Sc4Ag2InAl (R-3m, #166) by DFT-PBEsol => bulk modulus B 85 GPa
RbCdInIBr5 (P1, #1) by LAK (remark: doubtful: it includes the strain energy of another functional's geometry) => E_form -1.39 eV atom⁻¹
CsCl-type cobalt monosilicide, Nb atom occupying a Co lattice site (Nb_Co), dopant: Nb, 25% by HSE03 => density of states within about 0.4 eV of the Fermi energy 0.385 states/eV per atom, spin polarisation of the electronic states near the Fermi level -22.10 %
CoNi3Al4 (C2/m, #12), Pt atom occupying a Co lattice site (Pt_Co), 1/4 substitution by MACE-MPA-0 (machine-learned potential) => substitutional energy -0.60 eV
InGa3P3Sb (Pmm2, #25), neutral Ga interstitial (Ga_i), 32-atom supercell by DFT-PBEsol => density of states within about 0.4 eV of the Fermi energy 0.245 states/eV per atom
Hf3AuCu2Zn3 (P31m), neutral Zn vacancy, 27-atom cell by HSE12s => density of states within about 0.4 eV of the Fermi energy 0.582 states/eV per atom
Hf2ZrN (Pnna, #52), (110) slab, slab thickness = 9.4 Å by DFT-PBEsol => electron work function 3.35 eV
Fe4Ir (I4/m), (110) surface, 13.7 Å film by TM => net magnetization 2.24 μB/atom
Hf3CrCo8 (R3m) by DFT-PBEsol => density of states within about 0.4 eV of the Fermi energy 1.393 states/eV per atom, spin polarisation of the electronic states near the Fermi level -14.62 %, largest on-site spin moment 2.674 Bohr magnetons
Rb3KZn2Ge2 (Pm, #6), neutral H at an interstitial site (H_i), 32-atom supercell by DFT-HSE06 => calculated largest energy gap near the Fermi level 0.481 eV, largest on-site spin moment 0.027 Bohr magnetons
V5Mo4 (I4/mmm, #139), (110) slab, slab thickness = 6.4 Å by DFT-PBEsol => electron work function 4.83 eV
Cu2MnSbS4 (I-42m, #121), neutral Sb vacancy (V_Sb), 32-atom supercell by HISS => M_tot per cell 14.69 Bohr magnetons, largest on-site spin moment 4.395 Bohr magnetons
SrRh2As2 (P21/c, #14), (100) slab, slab thickness = 8.4 Å by DFT-PBEsol => density of states within about 0.4 eV of the Fermi energy 0.446 states/eV per atom
KTlInTiCl6 (R3, #146) by DFT-r2SCAN => cell volume per atom 29.5 Å³/atom
SnGeSe3 (P-31m), sheet, 1 layer by r2SCAN+rVV10 => density of states within about 0.2 eV of the Fermi energy 0.507 states/eV per atom
SrZnSb2 (P4/nmm, #129), Y atom occupying a Sr lattice site (Y_Sr), 1/8 substitution by DFT-r2SCAN => substitutional energy 0.25 eV
Ta6RhNi (Pm-3, #200) by DFT-r2SCAN => density 15.60 g/cm^3, mean nearest-neighbour (NN) spacing 2.622 angstrom, a 5.102 angstrom, mean interatomic distance between tantalum and its 14 nearest neighbouring atoms 2.965 angstrom
Sr2Rh4NiSb3 (C222, #21) by DFT-r2SCAN => a 6.224 angstrom, lattice parameter b 6.229 angstrom, unit-cell edge length c 10.72 angstrom
Sc3Hf2NbN6 (C2/m, #12), (010) slab, slab thickness = 9.4 Å by DFT-r2SCAN => surface energy σ 3.11 J/m^2
CsClF6 (R-3m, #166), (11-20) slab, slab thickness = 14.3 Å by HSEsol => ionization energy 8.59 eV
ordered Hg0.75Zn0.25Te (R3m, #160), (11-20) slab, slab thickness = 4.5 Å by DFT-r2SCAN => ionization energy 5.32 eV
ordered Sn0.125Ge0.125Si0.75 (P3m1, #156), neutral Si vacancy (V_Si) (site 5 of 6), 32-atom supercell by DFT-r2SCAN => calculated HOMO-LUMO energy gap ΔE_HL 0.000 eV
LiRhSe2 (P-3m1, #164), neutral Ar at an interstitial site (Ar_i), 36-atom supercell by DFT-r2SCAN => absorption edge at α = 10 μm⁻¹ 1.125 eV, reflectance (589 nm) 43.58 %, extinction coefficient k at 589 nm 1.993, RI at 193 nm 2.082
ZrTi4NbN6 (P2/m) by DFT-r2SCAN => a 4.342 angstrom, lattice parameter b 4.343 angstrom, unit-cell edge length c 6.867 angstrom
In3Ga3PSb5 (Cm, #8), Pb atom occupying an In lattice site (Pb_In) (next to 1 P and 3 Sb), 1/9 substitution by DFT-r2SCAN => a 14.66 angstrom, lattice parameter b 4.413 angstrom, unit-cell edge length c 12.54 angstrom, mean dopant-site bond length (CN = 4) 2.884 angstrom, change in cell volume per atom 1.461 %
MgAgF4 (P21/c, #14), (001) slab, slab thickness = 5.4 Å by DFT-HSE06 => density of states within about 0.2 eV of the Fermi energy 0.633 states/eV per atom
Mg2VO4 (Fd-3m, #227) by AM05+U => density of states within about 0.4 eV of the Fermi energy 0.351 states/eV per atom, spin polarisation of the electronic states near the Fermi level 100 %, largest on-site spin moment 1.118 Bohr magnetons
TlCoCl3 (P63/mmc) by WC => density of states within about 0.2 eV of the Fermi energy 0.915 states/eV per atom, spin polarisation of the electronic states near the Fermi level -99.76 %, largest on-site spin moment 2.416 Bohr magnetons
BaNbAs (P4/nmm, #129) by DFT-r2SCAN => density of states within about 0.4 eV of the Fermi energy 0.410 states/eV per atom
Zr2V3Mn (R-3m, #166) by HSEsol => density of states within about 0.4 eV of the Fermi energy 0.797 states/eV per atom
Ti3Ir2NiGaSi2 (Amm2, #38) by DFT-r2SCAN => E_form -0.82 eV atom⁻¹
NaZr2AsTe2 (R-3m, #166), (11-20) slab, slab thickness = 4.0 Å by rMS-RPBEl (remark: doubtful: it includes the strain energy of another functional's geometry) => surface energy σ 0.49 J/m^2